First-principles data

We ran LC-ωPBE-D3(BJ)/SMD//B3LYP-D4 on the breaking of the Ge-O bond in a cluster model of GeO₂, Ge(OGeH₃)₂(OH)-OGeH₃, on reaction with HF in the aqueous phase (3 further explicit waters, etchant at 1 mol/L, associative path) (remark: this method missed its lab check) and found that its relative Gibbs energy of TS3 (Ge-O scission, 25 °C, separated reactants = 0) is 34.0 kJ mol⁻¹ and its ΔG of the product complex vs. separated reactants (25 °C) is 25.6 kJ mol⁻¹. When In-site Sn neighboring O-site C (Sn(In)–C(O)) in bixbyite In₂O₃ in Ia3̄ (charge 0, spin 1/2, on the In site with 6 O at a mean 2.18 Å, about C1 symmetry, nucleus: In with 5 O at 2.12 to 2.29 Å and 1 C at 2.40 Å, 2.4 Å from the atom with the most spin) is calculated with DD-PBE0 on HSE06 geometries, the indium-115 quadrupole coupling constant eQV_zz/h is 148 MHz and the net unpaired spin inside the atomic Voronoi polyhedron is 0.065 electrons. When a surface Al atom (bonded to 3 N, and to Cl of the adsorbate; level with the adsorbate-free surface's top heavy atom; Al-N 1.84 to 1.95 Å, Al-adsorbate Cl 2.20 Å; one of 2 alike) beside intact adsorbed TaCl5 on bare (101̄0) face of AlN (coverage 1.08 per nm²) is calculated with HSE06 ΔSCF on r2SCAN+rVV10 geometries (remark: its lab check passed, but had no case like this; partly dissociated, with a bond stretched by over 18%; at best metastable, as a reacted form is lower), the Al 2p3/2 relative binding energy (substrate line set to zero) is 1.20 eV. When RuSi (CsCl type, Pm-3m) at ambient pressure is measured, a = 2.909 Å. We ran RPBE on RuSi in Pm3̄m (under a constant hydrostatic pressure of 8 GPa) and found that its a-axis lattice constant is 2.918 Å. We ran r2SCAN+rVV10 with HSE06 band edges on Sb-site Bi (Bi(Sb)) in ordered AlSb₀.₇₅As₀.₂₅ in P4̄3m (an ordered alloy) and found that its only stable charge state q is 0.00 e. We ran DD-r2SCAN on the Ge vacancy (V(Ge)) in rutile GeO₂ (net spin 2 μB at charge -2 and 1 μB at charge -3) (remark: the carrier changes its orbital on the way; such barriers missed their lab check, and real ones can be far lower) and found that its Marcus barrier for electron capture in charge state -2 is 0.16 eV and its Marcus-theory energy barrier to hole capture, initial charge -3 is 0.18 eV. We ran rev-vdW-DF2 with HSE06 band edges on Y on Bi's site in BiSbTe3 in P2/m (an ordered alloy, with the pure elements as reservoirs) (remark: an unsure finite-size correction; not checked against measurements) and found that its defect formation energy at mid-gap is -2.85 eV and its equilibrium charge state for a mid-gap Fermi level is 0.00 e. We ran r²SCAN on a Zn atom (neighbours O at 1.91, 1.93, 2.11 and 2.48 Å; nearest metal Ga at 2.87 Å; 1.88 Å from the defect) at an O vacancy (charge +1; the missing O was bonded to 1 Ga and 2 Zn; nearest metals Ga at 1.6 Å, Zn at 1.9 Å, Zn at 2.1 Å, Ga at 2.9 Å and Zn at 3.4 Å) in amorphous Ga-Zn oxide (Ga:Zn = 1:2) (remark: a learned potential made the glass; this form is never the stable one in HSE06) and found that its site-projected s spin magnetisation (PAW sphere) is 0.005 electrons, its α minus β p-electron population in the atom's PAW sphere is 0.024 electrons and its d-orbital spin population in the atom's PAW sphere is 0.027 electrons. We ran r2SCAN+rVV10 on polar orthorhombic (Pca21) HfO2 with Ag on 6.25% of the cation sites and compensating vacancies on 4.69% of the O sites (stress-free, one quasi-random Hf30Ag2O61 cell) (remark: not checked against measurements; uncertain, as one strain is very soft) and found that its Hill average of the bulk modulus, KH is 206 GPa and its G_VRH is 85 GPa. We ran HSE06 on r2SCAN geometries on an In atom (bonded to 4 O; 3.52 Å from the defect) at interstitial H (charge -1; as a hydroxyl; nearest metals Zn at 2.6 Å, Zn at 2.7 Å, In at 2.7 Å, Ga at 3.0 Å and Zn at 3.2 Å) in amorphous mixed oxide of indium, gallium and zinc in the atomic proportions 2:1:2 (remark: such values missed their lab check, which had only other elements; a learned potential made the glass; it may ionize in a larger cell; metals trap two of the electrons, and in HSE06 such forms are almost never as stable as charge +1; includes a lasting rearrangement of the glass) and found that its quadrupole coupling constant C_Q of ¹¹⁵In is -353 MHz. We ran r2SCAN-D4//ωB97X-D3(BJ) on the formation of CoCl and SiCl₄ from CoCl₂ and SiCl₃ via gas-phase abstraction (remark: the same calculation in ωB97M-V missed its lab check on transition metals' reaction enthalpies) and found that its heat of reaction ΔH at 298 K is -32.8 kJ mol⁻¹. We ran r2SCAN on HSE06 geometries on interstitial Ru in 4H-SiC in P63mc (4H polytype, charge -1, spin 1/2, about C1 symmetry, nucleus: Si with 4 C at 1.86 to 2.00 Å and 1 Ru at 2.29 Å, 2.29 Å from the atom with the most spin) (remark: the isotropic part lacks core polarization) and found that its ²⁹Si Fermi contact term is 13.0 MHz and its b(²⁹Si) (A∥ = a + 2b) is -0.60 MHz. We ran PBEsol on the band of the in-plane vibration of H bonded to three Rh (the lower in wavenumber of 2 such; one mode per cell) at the reacting site before the step Cl* + H* → HCl (earlier: HCl dissociates at a bond to H) on uncovered (111) face of rhodium (1.0 nm² cell) (remark: not checked against measurements) and found that its infrared band strength per cell for out-of-plane polarisation is 0.0 km/mol. When TaAl₃ in I4/mmm (D022 structure, under a constant hydrostatic tension of 2 GPa, in tension along [001], other stresses relaxed, stress and strain counted from the hydrostatic state) is calculated with r²SCAN (remark: past the first instability in r2SCAN), the enthalpy change ΔH at a tensile strain of 30% is 667.5 meV/atom. When the etch step O3(g) → O (on 1 Ti) + O2 (on 2 Ti) (O3 breaking its O-O bond) on TiN (100) surface, no adsorbates (1.16 nm² cell) is calculated with r2SCAN+rVV10, the O-O distance at the transition state, a bond that the reaction breaks is 1.61 Å and the minimum possible magnitude of the TS imaginary frequency is 461 1/cm. When an O atom (bonded to 4 Zn; 3.53 Å from the defect) at an O vacancy (charge +2; the missing O was bonded to 4 Zn; nearest metals Zn at 1.9 Å, Zn at 2.0 Å, Zn at 2.1 Å, Zn at 2.9 Å and Zn at 3.3 Å) in amorphous In-Zn oxide (In:Zn = 1:5) is calculated with HSE06 on r2SCAN geometries (remark: such values missed their lab check; a learned potential made the glass), the C_Q(¹⁷O) is -2.65 MHz.